DFT results

crystal; symmetry; system; theory; remark; result
YNbSi(1 0 0) surface; I4/mmm; 5.9 Å film; vdW-DF2; -; work function 3.3 eV
La3Zn2Sn2; Immm; neutral La vacancy (VLa) (7-fold site), 35-atom cell, from the pure elements; AM05; doubtful: it includes the strain energy of another functional's geometry; formation energy E_f 3.2 eV
Hf5Zr2C7; I4/mmm; -; GGA-PBEsol; -; E_form -1.0 eV/atom
Mo2P3As; Cm; neutral As vacancy (VAs), 36-atom cell; r²SCAN+D3(BJ); -; N(E) within ~0.4 eV of EF 0.299 states/eV per atom
Sc2AuAg3; P4mm; Ga substituting for Au, 1 in 4; GGA-PBEsol; doubtful; substitution energy E_sub 0.6 eV
NbMo6(0001) surface; R-3m; 6.4 Å film; LDA; -; work function 3.7 eV
ScIn2AlN4(1 0 0) surface; I-4; 4.8 Å film; r²SCAN; -; surface energy γ 2.2 J/m2
Te2As2Se; R-3m; two-dimensional crystal, 2 layers; mTASK; -; electron affinity (EA) 3.5 eV